Computed values

[r2SCAN+rVV10] P2 S1 Te3 Y6 (C2/m): small-sphere absorption in water over the 400–700 nm range = 16 μm²/μm³, small-sphere absorption in water over the 700–1350 nm range = 14 μm²/μm³
[r²SCAN] Ga2 Rh1 Sr1 (Pnma): hyperbolic bandwidth = 0.00 eV, mean ε2 over 800–2500 nm (interband only, no Drude term) = 32